- Mo2Se7TeW2 (P3m1, #156), v_W^0 (site 2 of 2), 36 atoms per supercell: PBE+D3(BJ) mean radial shift ⟨Δr⟩ of the defect's first neighbours (negative if inward) -0.010 Å, largest displacement magnitude among host-lattice atoms 0.059 Å
- SrCuP (P63/mmc), Se substituting for P, 1 in 8: LDA (remark: doubtful: it includes the strain energy of another functional's geometry) substitution energy E_sub -0.24 eV
- MoSe4Ta (P-6m2, #187), Se_Mo^0, 24 atoms per supercell: PBE density of states N(E) averaged over approximately E_F ± 0.4 eV 0.509 states/eV per atom
- CuAu-ordered AsGa2P: LDA mean atomic volume 20.9 A^3/atom
- CdZnSiO4 (I212121): PBEsol enthalpy of formation -1.96 eV per atom
- Ga2TeSe, sheet: HSE06 calculated energy gap 2.11 eV
- In3GaP2As2 (P3m1), neutral In vacancy (next to 4 P), 32-atom cell, from the pure elements: PBEsol (remark: doubtful) defect formation energy 3.79 eV
- Pd2Ni3 (I4/mmm), (110) surface, 5.7 Å film: PBE mean distance to the closest neighbouring atom 2.456 Å, film thickness t from the outermost nuclear positions 4.001 Å, shortest interatomic distance 2.355 Å
- Hf2N5Ti2V (I4mm, #107): PBE density of states N(E) averaged over approximately E_F ± 0.4 eV 0.484 states/eV per atom
- 2H-AlN, C_N, 25% C doping, -0.5% biaxial strain in the (0001) plane: HSE06 (remark: doubtful) net magnetic moment of the simulation cell (spin only) 0.120 μ_B, largest atomic spin magnetic moment 0.065 μ_B
- BaO6PbTi2 (I4mm, #107): LDA hole effective mass (harmonic mean over directions) 0.827 m0
- N3NbZr2 (P-3m1, #164), S_N (next to 6 Zr), substitution level 1/12: PBE substitution energy E_sub 2.37 eV
- AlInO3 (R32, #155): PBEsol electron effective mass 0.25 m0
- GaAlAsSb (P3m1), (11-20) surface, 6.3 Å film: r²SCAN calculated direct gap E_g,dir 1.135 eV
- Pb5S2Se3 (I4/mmm, #139), (100) facet, 8.5 Å thick: PBEsol specific surface energy 0.35 J m⁻²
- Fe4Ni3 (C2/m, #12), (110) facet, 3.9 Å thick: PBE mean distance to the closest neighbouring atom 2.328 Å, film thickness t from the outermost nuclear positions 2.916 Å, shortest interatomic distance 2.295 Å
- BiSbSe2Te (R3m), sheet, 2 layers: PBE+D3(BJ) electron affinity (EA) 4.72 eV
- Ta2NbC3 (P-3m1), neutral Nb vacancy, 24-atom cell, from the pure elements: PBEsol defect formation energy 4.76 eV
- C3Ge2Si4Sn (P3m1, #156): PET-OMAD-S (machine-learned potential) compression modulus 118 GPa
- Ga3Zr (I4/mmm, #139), Al_Ga (site 2 of 2), 16.7% Al-doped: LAK density of states N(E) averaged over approximately E_F ± 0.4 eV 0.285 states/eV per atom
- SSeZn2 (P3m1, #156), Al_Zn (next to 1 S and 3 Se), substitution level 1/18: BLYP (remark: doubtful: it includes the strain energy of another functional's geometry) substitution energy E_sub 0.39 eV
- BiCa4OSb (Cmcm, #63): r²SCAN average nearest-neighbor distance around Bi (CN = 9) 3.323 Å
- GeS3Zn (R3c, #161): PBE+D3(BJ) mean atomic volume 18.1 A^3/atom
- Se3TeW2 (Pmc21, #26): PET-OMat-S+D3(BJ) (machine-learned potential) (remark: without LO-TO splitting) ω_max(Γ) 292 cm-1
- Mg2S3Sn (P-3m1, #164), Br_S (next to 3 Mg and 3 Sn), substitution level 1/27: PBE0 calculated electronic gap between occupied and empty levels 0.942 eV, largest atomic spin magnetic moment 0.071 μ_B
- Na2Te (Fm-3m), (111) surface, 4.1 Å film: r²SCAN calculated energy gap 2.87 eV
- Si2Ta, (0001)-oriented slab, approximately 9 Å thick, with Mo on the outermost Ta sites: r²SCAN density of states N(E) averaged over approximately E_F ± 0.2 eV 0.564 states/eV per atom
- CNNb2 (R-3m, #166), (11-20) facet, 9.4 Å thick: PBE density of states N(E) averaged over approximately E_F ± 0.2 eV 0.483 states/eV per atom
- Cd3SSe2 (P3m1, #156), v_Se^0 (site 4 of 4), 36 atoms per supercell: HSE06@PBE calculated electronic gap between occupied and empty levels 1.681 eV
- Al3PAsSb (Imm2), (010) surface, 4.1 Å film: HSE06 electron affinity (EA) 3.40 eV
- antiperovskite AlMn3N, C_N, 25% C-doped: PBEsol density of states N(E) averaged over approximately E_F ± 0.4 eV 0.779 states/eV per atom, spin polarisation of the electronic states near the Fermi level -20.27 %, net magnetic moment of the simulation cell (spin only) 11.62 μ_B, largest atomic spin magnetic moment 1.052 μ_B
- As4HfZr (Pmn21, #31), (100) facet, 5.5 Å thick: PBE density of states N(E) averaged over approximately E_F ± 0.2 eV 0.435 states/eV per atom